When Re2WBa2O12 [P2_1] is calculated with DFT (r2SCAN), the crystallographic density D_x is 4.62 g/cc, the decomposition energy (negative if stable) is 52 meV per atom and the atomisation energy per atom is 5.99 eV/atom.
When Bi2Ti2N [R-3m] is calculated with r²SCAN+rVV10, the crystallographic density D_x is 8.95 g/cc, the decomposition energy (negative if stable) is 68 meV per atom, the atomisation energy per atom is 4.81 eV/atom and the density of states at the Fermi level is 0.50 per eV per atom.
We ran r²SCAN+rVV10 on Rb2SnS3 [Cmc21] and found that its crystallographic density D_x is 3.48 g/cc, its decomposition energy (negative if stable) is 35 meV per atom and its atomisation energy per atom is 3.48 eV/atom.
When CsHf2Te3Se [P21/m] is calculated with DFT (LDA), the crystallographic density D_x is 6.78 g/cc, the decomposition energy (negative if stable) is 9 meV per atom and the density of states at the Fermi level is 0.35 per eV per atom.